Q: What does MS2 give for tetragonal PrNiB [#129]?
A: The mass density is 6.72 g cm⁻³ and the DOS(EF) is 0.54 per eV per atom.

Task: estimate the r2SCAN result for tetragonal Ge2SiO6 [#136].
Answer: ΔHf -2.2 eV per atom